| Crystal | System | Theory | Remark | Result |
|---|---|---|---|---|
| gas-phase reaction Si(CH3)3(OCH3) + SiH(NH2)3 → SiH(CH3)3 + Si(NH2)3(OCH3) | second reactant: a molecular model of a hydride on nitride; surface modeled: silicon nitride | r²SCAN-D4//ωB97X-D3(BJ) | not checked against measurements | reaction enthalpy at 298 K -14.7 kJ/mol |
| HI adsorbed on Si-terminated MnP-type RhSi(011) (axes b < a < c) | - | optB88-vdW//rev-vdW-DF2 | the same calculation in rev-vdW-DF2 missed its lab check on binding energies; some starts fell apart, so it may be short-lived | harmonic free energy of adsorption at 10 Pa (200 °C) 0.57 eV; harmonic free energy of adsorption at 10 Pa (300 °C) 0.78 eV; harmonic free energy of adsorption at 10 Pa (400 °C) 0.99 eV |
| the aqueous cleavage of the Ge-Si bond of GeH(OH)2-SiH3 (a cluster model of SiGe) by OH⁻ | 3 further explicit waters, etchant at 1 mol/L, associative path | B3LYP-D4/C-PCM | this method missed its lab check; ωB97M-V's barriers for Ge and SiGe are far above those from measured etch rates | Gibbs energy rise at 25 °C (between the two points that set ωB97M-V's barrier) 100.1 kJ/mol |
| amorphous In-Ga-Zn oxide (In:Ga:Zn = 3:2:1) | In atom (bonded to 5 O; 2.84 Å from the defect) at an O vacancy (charge +2; the missing O was bonded to 2 In, 1 Ga and 1 Zn; nearest metals Zn at 2.5 Å, In at 2.8 Å, Ga at 2.8 Å, In at 3.3 Å and In at 3.5 Å) | HSE06 on r²SCAN geometries | such values missed their lab check, which had only other elements; a learned potential made the glass; includes a lasting rearrangement of the glass | quadrupole coupling C_Q of ¹¹⁵In -424 MHz |